DFT-PBEsol gives a H adatom on W(211) an adatom–W bond length (shortest) at the lowest-barrier diffusion transition state of 1.86 Å, a saddle-point height over the outermost atom of the clean surface, lowest-energy hopping path of 0.54 Å, a q_Bader(TS), lowest-barrier hop of -0.36 e and an adatom local spin magnetic moment, magnitude, by Hirshfeld analysis at the saddle of the minimum-barrier hop of 0.00 Bohr magnetons.

HSE06 on r2SCAN geometries predicts that the Fd-3m germanium host with vanadium impurities at 3.12% occupancy of the Ge site (1.4×10²¹ cm⁻³) (periodic array of neutral dopants, at the undoped r2SCAN lattice, no spin-orbit coupling, conduction band edge taken at L) (remark: this method missed its lab check) has a Burstein–Moss shift ΔEBM (undoped host, rigid bands, same hole concentration) of 0.883 eV, an optical effective mass of the undoped host at the same hole concentration in the rigid-band approximation of 0.318 m₀ and an unscreened Drude plasma frequency of the pure host with equivalent rigid-band hole doping of 2.44 eV.

PBEsol ΔSCF on r2SCAN+rVV10 geometries predicts that a Cl atom (bonded to Ta; Cl-Ta 2.26 Å; one of 2 alike) of intact adsorbed TaCl5 on fluorinated (-111) face of monoclinic-phase HfO2 carrying 18.3 fluorine atoms per square nanometer (coverage 0.76 per nm²) (remark: not checked against measurements; the surface is metastable, as it has a lower form; partly dissociated, with a bond stretched by over 18%; a bond of the surface opens) has a core-level Cl 2p3/2 binding-energy shift relative to Cl bonded to Ta in gaseous TaCl5, a mean over 5 such atoms of 0.43 eV.

RPBE on rescaled r2SCAN geometries predicts that F_i in cubic platinum dialuminide [Fm-3m] (under 1 bar each of HF and H2, if no compound forms) (remark: not checked against measurements; the lowest interstitial has a host atom off its site, which may take a high barrier to reach; in the undisturbed crystal it would dissolve less, bind to vacancies more strongly and perhaps move faster) has a log10 of the fluorine solubility (atoms per host atom) at 100 °C of -14.3, a log10 of the fluorine solubility (atoms per host atom) at 400 °C of -9.4 and a log10 of the fluorine solubility (atoms per host atom) at 800 °C of -7.1.

rev-vdW-DF2 predicts that the band of the symmetric N-H stretch of weakly hydrogen-bonded NH2 bonded to Si (3 modes per cell) at the reacting site before the step N-H* + Si(nPr)(OMe)3 → N-Si(nPr)(OMe)2* + MeOH on β-Si3N4(0001) with 6.0 NH2 and 6.0 NH per nm² (1.5 nm² cell) has an average bond length for the stretching mode of 1.021 Å.

HSE06-D3(BJ)//r2SCAN+rVV10 gives the reaction Hf(HCOO)2* + 2 F* → HfF2(HCOO)2(g) at the added Hf atom (originally bonded to 6 F) on HfF4(100) + 1 HfF4 unit (1.52 nm² cell) (remark: not checked against measurements) an etch product desorption energy of 3.04 eV.

PBEsol at r2SCAN's lattice gives the (C_O–Al_Hf) defect complex in ordered Hf0.5Zr0.5O2 [Pc] (polar orthorhombic phase, Hf and Zr in alternate (001) planes, charge 0, at a 3-fold site of O, C1 symmetry) a carbon–oxygen bond distance in the defect center of 1.459 Å and an interatomic distance d_Al–O from the defect Al, averaged over 2 adjacent O atoms of 1.813 Å.

DD-RSH-CAM gives Cl_i in monoclinic ordered Sc0.125Al0.875N [Cm] (an ordered alloy) a nearest-neighbour Cl–N distance, charge state +1 of 1.65 Å.

DFT-HSE06 predicts that Re_Ga in monoclinic IGZO [P2/m] (Ga and Zn ordered in rows, charge +2, spin 1, about Cs symmetry, nucleus: O with 1 Re at 1.86 Å, 1 Ga at 1.99 Å and 1 Zn at 2.11 Å, 1.86 Å from the atom with the most spin, mean of 2 alike) has a p-projected spin magnetization within the atom's PAW sphere of 0.060 electrons.

DFT-PBEsol predicts that the band of the torsion of CH3 bonded to N (mixed with the skeletal bend at Hf bonded to five N; rock of CH3 bonded to N; one mode per cell) at the reacting site after the step N-H* + Hf(NMe2)4 → N-Hf(NMe2)3* + HNMe2 on saturated AlN(10-10) with one Al–NH2 bond per topmost Al and one N–H bond per topmost N (0.9 nm² cell) (remark: not checked against measurements; the product may have lower forms; less sure, as it couples to atoms that were held) has an infrared intensity I⊥ (per cell, field perpendicular to the surface plane) of 1.9 km/mol.

rev-vdW-DF2 predicts that SiHCl2 on the Si-terminated (10-12) surface of NbSi2 precovered with 9.1 Cl/nm² (1.53 nm² cell) (remark: the surface itself rearranges; the layer rearranges into a higher form than its reference, and a lower one may exist; the layer has a lower arrangement that the search missed; the search may have missed a lower arrangement of the layer; may include a further rebuilding of the surface) has an adsorbate net charge from Bader charge analysis of -0.05 e, an adsorption-induced work function change of 0.19 eV and a highest harmonic vibrational frequency of the adsorbate of 2153 cm^-1.

rev-vdW-DF2 predicts that the band of the Ir-H stretch of IrH bonded to 9 Ir (one mode per cell) at the reacting site before the step Et* + H* → C2H6 (earlier: C2H6 dissociates at a bond to H) on bare Ir(111) (1.0 nm² cell) (remark: such values missed their lab check in r2SCAN+rVV10) has a harmonic wavenumber of 2133 cm^-1.

rev-vdW-DF2 predicts that the band of the torsion of OH bonded to Si (one mode per cell) at the reacting site before the step O-H* + Si(nPr)(OMe)3 → O-Si(OMe)3* + C3H8 on amorphous SiO2 with 4.1 OH per nm² (1.5 nm² cell) (remark: such values missed their lab check in r2SCAN+rVV10; one small patch, and a learned potential made the glass; less sure, as it couples to atoms that were held) has a harmonic wavenumber of 508 cm^-1.

DFT-r2SCAN predicts that an O atom (bonded to 4 Zn; 3.78 Å from the defect) at an O vacancy holding one H (charge +1; as H on metal; the missing O was bonded to 2 Ga and 1 Zn; nearest metals Ga at 1.8 Å, Zn at 2.2 Å, Ga at 2.9 Å, Zn at 3.1 Å and Zn at 3.2 Å) in In-Ga-Zn oxide (amorphous, 1:1:2 metal atomic ratio) (remark: not checked against measurements; a learned potential made the glass; includes a lasting rearrangement of the glass; without the cell's charged background, about 0.2 eV higher per unit of positive charge; with the core hole its sign may differ) has an O 1s binding energy shift without final-state effects, relative to the O average in the defect-free film of -0.29 eV and a change in the atom's initial-state O 1s binding energy on introducing the defect of -0.02 eV.

rev-vdW-DF2 predicts that SiCl4* ⟶ SiCl3* + Cl* on a 10.2 nm⁻² P-precovered, Si-terminated IrSi(011) surface (b < a < c) (1.57 nm² cell) (remark: this method missed its lab check on clean surfaces' barriers; DFT didn't follow the whole path) has a barrier height from the adsorbed reactant to the transition state of 0.66 eV and a transition-state level on the energy profile, with the gas-phase reactant as zero of 0.31 eV.

rev-vdW-DF2 + harmonic transition-state theory gives outward S diffusion at TiSi(210) (Si/Ti termination) (axes b < c < a, 1.0 S atoms/nm², from its most stable site up to 2.15 Å deep to that on the surface) (remark: not checked against measurements; metastable, as a structure with a displaced host atom lies over 1 eV lower; the saddle leads to a state with a displaced host atom) a log10 k (k in s⁻¹) at 200 °C of 10.9, a log10 k (k in s⁻¹) at 300 °C of 11.2 and a log10 k (k in s⁻¹) at 400 °C of 11.5.